Within DFT-PBEsol, NbLiO2 [P63/mmc, No. 194] (+3% strain along [11-20], no Poisson relaxation) (remark: without LO-TO splitting) is found to have a maximum zone-center phonon frequency (no LO-TO splitting) of 684 cm⁻¹.
Al2AgTe3I [Cm, No. 8] was studied in r2SCAN+D4 (remark: doubtful), where its orientationally averaged effective hole mass (harmonic average) equals 0.649 mₑ.